Compound	Space group	System	Theory	Remark	E_surf [J m-2]
(001) monoclinic BaSiSe3 surface	C2/m, monoclinic	10.7 Å thick	HSE06	-	0.1
(11-20) rhombohedral Ga3AlN4 surface	R3m, rhombohedral	7.9 Å thick	SevenNet-l3i5 (machine-learned potential)	-	1.8
(11-20) rhombohedral MgCdSTe surface	R3m, rhombohedral	8.6 Å thick	r2SCAN	-	0.3
SrY2Te4	Cmcm	(110) surface, 8.3 Å film	PET-OMat-S (machine-learned potential)	-	0.4
(11-20) rhombohedral La2CoRhO6 surface	R-3, rhombohedral	5.6 Å thick	r2SCAN	-	1.2
(10-11) rhombohedral GaSb surface	R-3m, rhombohedral	11.1 Å thick	HSE06	doubtful: it includes the strain energy of another functional's geometry	1.0
(101) tetragonal La5Ga4Al surface	P4/mmm, tetragonal	3.6 Å thick	HSE06	doubtful: it includes the strain energy of another functional's geometry	1.1
CoPS	P21/c	(001) surface, 13.3 Å film	HISS	doubtful: it includes the strain energy of another functional's geometry	1.2
Mg2CdZn2Se5	Imm2	(100) surface, 8.2 Å film	HISS	doubtful: it includes the strain energy of another functional's geometry	0.4
(10-10) hexagonal Hf3IrAu2Al3 surface	P-62m, hexagonal	5.8 Å thick	LDA	doubtful: it includes the strain energy of another functional's geometry	2.4
(10-10) hexagonal Mn5Ni surface	P-62m, hexagonal	11.1 Å thick	MEAM (force field)	-	1.6
CaNiSiGe2	I4mm	(100) surface, 4.2 Å film	r2SCAN	-	0.9
CuAl2Se4	I-42m	(101) surface, 9.5 Å film	PBEsol	-	0.6
(11-20) rhombohedral Ti3VCN3 surface	R3m, rhombohedral	4.4 Å thick	HSEsol	doubtful: it includes the strain energy of another functional's geometry	3.3
(100) tetragonal Hf2Si surface	I4/mcm, tetragonal	9.8 Å thick	HISS	doubtful: it includes the strain energy of another functional's geometry	2.9
(11-20) trigonal LiTl2GaF6 surface	P-3m1, trigonal	5.9 Å thick	SevenNet-l3i5 (machine-learned potential)	-	0.1